Simulation summary

1. CuSbP2Se6 monolayer isostructural with monolayer CuInP2S6, second-lowest form kept from a search in a 1×2 cell, on the polar form's lattice, space group P1: r²SCAN+rVV10 (remark: not checked against measurements; only roughly relaxed, and may have returned to the polar or another known form) energy relative to the polar form -60 meV per 10-atom cell, magnitude of the electrostatic potential step across it 0.01 V, thickness between its outer atomic planes 4.29 Å